First-principles data

formula; space group; method; result
tetragonal Pt4Zn; #87; r2SCAN meta-GGA; "interband ε2 at 3 eV 13; interband ε2 at 5 eV 5.6"
cubic Ca6Ge2ON; #225; r2SCAN meta-GGA; "interband ε2 at 0.5 eV 7.8; interband ε2 at 0.75 eV 3.7; interband ε2 at 1 eV 2.6; interband ε2 at 1.25 eV 2.0; interband ε2 at 1.5 eV 1.1; interband ε2 at 2 eV 1.7"
cubic MgZrPtZn; #216; r2SCAN meta-GGA; "interband ε2 at 0.5 eV 30; interband ε2 at 0.75 eV 29; interband ε2 at 1 eV 29; interband ε2 at 1.25 eV 41; interband ε2 at 1.5 eV 32; interband ε2 at 2 eV 16"
KH2C10O8S4; P-1; r2SCAN meta-GGA; "interband ε2 at 0.5 eV 0.00; interband ε2 at 0.75 eV 0.00; interband ε2 at 1 eV 0.00; interband ε2 at 1.25 eV 0.01; interband ε2 at 1.5 eV 0.19; interband ε2 at 2 eV 0.66"
monoclinic La2RhGa; #11; r2SCAN meta-GGA; "interband ε2 at 0.5 eV 99; interband ε2 at 0.75 eV 62; interband ε2 at 1 eV 45; interband ε2 at 1.25 eV 32; interband ε2 at 1.5 eV 23; interband ε2 at 2 eV 14"
hexagonal MnRhGe; #194; r2SCAN meta-GGA; "interband ε2 at 0.5 eV 22; interband ε2 at 0.75 eV 14; interband ε2 at 1 eV 9.7; interband ε2 at 1.25 eV 12; interband ε2 at 1.5 eV 16; interband ε2 at 2 eV 15"
hexagonal LaNi2In3; #191; r2SCAN meta-GGA; "interband ε2 at 0.5 eV 89; interband ε2 at 0.75 eV 57; interband ε2 at 1 eV 29; interband ε2 at 1.25 eV 25; interband ε2 at 1.5 eV 21; interband ε2 at 2 eV 15"
hexagonal Zr3C2P; #194; r2SCAN meta-GGA; "interband ε2 at 0.5 eV 9.4; interband ε2 at 0.75 eV 6.5; interband ε2 at 1 eV 8.0; interband ε2 at 1.25 eV 12; interband ε2 at 1.5 eV 18; interband ε2 at 2 eV 24"